Formula  Space group  System  Functional  Remark  Work function [eV]
La2Ni2Ga3Al  Cmmm  (100) surface, 4.2 Å film  r2SCAN  -  3.45
HfTaC$_{2}$  P4/mmm  (110) face, 9.1 Å film  PBE  -  3.42
CuAl2-type CrSb$_{2}$  -  (101) face, 10.8 Å film  r2SCAN  doubtful  4.41
ZnPb  Pm$\bar{3}$m  (110) face, 15.5 Å film  r2SCAN  -  4.05